DFT results

scalar-relativistic MP2 run on isolated system of one neutral cobalt atom and one neutral niobium atom, lowest electronic state found, head-on collision, by centre-of-mass energy (remark: not checked against measurements) finished: distance of closest approach (at 100 eV) = 0.991 Å, distance of closest approach (at 300 eV) = 0.795 Å, distance of closest approach (at 1000 eV) = 0.598 Å, distance of closest approach (at 3000 eV) = 0.4173 Å
scalar-relativistic r²SCAN run on isolated system of one neutral rhodium atom and one neutral cesium atom, lowest electronic state found, head-on collision, by centre-of-mass energy (remark: not checked against measurements) finished: distance of closest approach (at 1 eV) = 1.909 Å, distance of closest approach (at 3 eV) = 1.828 Å, distance of closest approach (at 10 eV) = 1.667 Å, distance of closest approach (at 30 eV) = 1.467 Å, distance of closest approach (at 100 eV) = 1.215 Å, distance of closest approach (at 300 eV) = 0.980 Å